First-principles data

a-Si3N4 (4.3 F nm⁻², 4.3 NH nm⁻²), etch step (*N)2SiF2 + COF2(g) → (*N)SiF3 + *N(COF) (COF2 breaking the Si-N back bond; once the site has reacted with 1 HF), central Si with r(Si–F) = 1.58, 1.58 Å and r(Si–N) = 1.72, 1.74 Å before reaction, scissile bond 1.72 Å, A_cell = 1.16 nm² by RPBE//r2SCAN+rVV10 (remark: not checked against measurements; one patch of a glass that a learned potential made; one site of one small amorphous model; the surface is metastable, as it has a lower form) => adsorption energy before reaction (negative if bound) 0.03 eV, reaction energy (from the separated reactants to the product, at the best site found) -0.85 eV
(110) surface of molybdenum with a 2×1 superstructure of oxygen in threefold hollows at half-monolayer coverage, surface Mo atom (bonded to 2 O and 10 Mo, and to O of the adsorbate; 1.1 Å below the adsorbate-free surface's top heavy atom) beside reacted SiMe3(OMe) (split into C3H9Si (on O) and CH3O (on Mo)), surface coverage 0.89 nm⁻² by r2SCAN on r2SCAN+rVV10 geometries (remark: other products may be lower) => Bader charge of Mo (ground state) 0.69 e, Bader charge of Mo (with the core hole, counting its charge) 0.25 e
interstitial H in amorphous InGaZnO4 (cooled at 3 K/ps) by HSE06 (remark: a learned potential made the glass; not checked against measurements; the RPA puts such levels lower in energy; some of its traps are shallow in r2SCAN, and may ionise in a larger cell) => standard deviation over sites of the transition level (+1/-1) 0.18 eV, standard deviation over sites of the transition level (+1/-1, after any downhill hop at each charge) 0.18 eV
ZB GaAs, copper substitutional on gallium, 1E20 defects/cc, defect charge -2, free-carrier scattering off by r2SCAN + T-matrix and Boltzmann transport (remark: this method missed its lab check on dopants that give free carriers; the defect's scattering is probably a little low; the change in the bonds probably reaches beyond the atoms calculated) => lattice thermal conductivity at 300 K (free paths limited by boundaries to 20 nm) 6.28 W/(m K), lattice thermal conductivity at 300 K (free paths limited by boundaries to 100 nm) 13.6 W/(m K), lattice thermal conductivity at 300 K (free paths limited by boundaries to 1000 nm) 25.2 W/(m K)